DFT results

Within GGA-PBEsol, orthorhombic Pca2_1 Hf$_{0.5}$Zr$_{0.5}$O$_2$:Al (6.25% of cation sites) with compensating vacancies on 1.56% and additional uncompensated vacancies on 3.12% of the O sites (stress-free, one quasi-random Hf15Zr15Al2O61 cell, single domain, axis 1 the long one and 3 along the polarization as counted from fluorite) (remark: not checked against measurements; uncertain, as one strain is very soft) is found to have a d$_{33}$ of -2.6 pm/V, a d$_{31}$ of -3.0 pm/V, a d$_{32}$ of -1.0 pm/V, a d$_{15}$ of -3.5 pm/V and a d$_{24}$ of 12.6 pm/V. Within HSE06 hybrid DFT, wurtzite AlN co-doped with In (4.17% of cation sites) and La (4.17% of cation sites) (stress-free, one quasi-random Al44In2La2N48 cell, single domain) (remark: the same calculation in r2SCAN+rVV10 missed its lab check) is found to have a d$_{33}$ of 5.7 pm/V, a d$_{31}$ of -2.5 pm/V, a d$_{15}$ of -3.8 pm/V and a d33,f (clamped film, along c) of 4.21 pm/V.